Formula; Symmetry; System; Method; Result
Zn3InAlO6; R3m; -; DFT (PBEsol); heat of formation -1.90 eV atom⁻¹
monoclinic Cd2ZnTe3; Cm; under uniaxial strain of -0.5% in the [001] direction; BLYP+D3; effective mass of electrons 0.06 m_0